With r2SCAN meta-GGA, we obtain for orthorhombic Mn3Fe5 (space group Cmmm, #65) a bare conduction-electron plasma energy Ep of 3.68 eV, a lowest principal unscreened plasma frequency of 3.27 eV, a lowest plasmon excitation energy of 15.53 eV, a localized surface plasmon resonance quality factor −ε1/ε2 at 633 nm of 0.07, a solar absorptance of an opaque sample of 38 % and a daylight transmission at 10 nm thickness of 19 %.
Calculations on tetragonal La2Pd3Ga4Sn (space group P-4m2, #115) with r2SCAN meta-GGA yield a ⟨q_Bader⟩(La) of 1.57 e, a ⟨q_Bader⟩(Pd) of -1.01 e, a ⟨q_Bader⟩(Ga) of 0.01 e and a ⟨q_Bader⟩(Sn) of -0.15 e.
With r²SCAN shifted to the HSE06 gap, we obtain for tetragonal Cs4UO5 (space group I4/m, #87) an ordinary refractive index at 589 nm of 1.88 and a real part of the refractive index for E ∥ c at 589 nm of 1.87.
With r²SCAN+rVV10, we obtain for triclinic C13H11Br2NO (space group P-1, #2) a CBM effective mass of 5.30 m0.
With r²SCAN+rVV10, we obtain for rhombohedral As10Te3 (space group R-3m, #166) an imaginary part of the interband dielectric function at 3 eV of 23 and an imaginary part of the interband dielectric function at 5 eV of 6.1.
Calculations on trigonal W2MoSe2S4 (space group P3m1, #156) with r²SCAN+rVV10 yield a minimum molybdenum–sulfur bond distance d_min of 2.41 angstrom, a minimum tungsten–sulfur bond distance d_min of 2.42 angstrom and a minimum tungsten–selenium bond distance d_min of 2.51 angstrom.
With r2SCAN meta-GGA, we obtain for hexagonal YCoP (space group P6_3/mmc, #194) a ⟨q_Bader⟩(Y) of 1.73 e, a ⟨q_Bader⟩(Co) of -0.52 e and a ⟨q_Bader⟩(P) of -1.21 e.
With HSE06 hybrid DFT, we obtain for orthorhombic Sc3GaTe6 (space group Cmc2_1, #36) a computed direct band gap of 1.22 eV, a computed band gap with SOC of 0.96 eV and a computed direct band gap with SOC of 1.12 eV.
Calculations on trigonal Sn2GeSe3 (space group P3m1, #156) with HSE06 hybrid DFT yield a computed electronic band gap of 0.32 eV.
Calculations on orthorhombic NpPt (space group Cmcm, #63) with r2SCAN meta-GGA yield a G of 29.3 GPa, a Young modulus of 80.5 GPa, a ν of 0.37, a calculated density of 15.4 g cm⁻³, a bulk modulus −V(∂P/∂V) of 105 GPa and an AU of 0.65.
Calculations on C3H6NO5PZn (space group P21/c) with r²SCAN+rVV10 shifted to the HSE06 gap yield a photon energy hν at the 1 per micron onset of direct absorption of 6.75 eV, a computed absorption threshold measured from the band-gap energy of 0.17 eV, a photon energy hν at the 10 per micron onset of direct absorption of 7.13 eV, an α at 589 nm (direct transitions only) of 0.00 per μm and an ideal PCE at 0.5 μm absorber thickness (direct transitions only) of 0.0 %.
With r²SCAN+rVV10, we obtain for galena (PbS) (space group Fm-3m, #225) a minimum lead–sulfur bond distance d_min of 2.97 angstrom.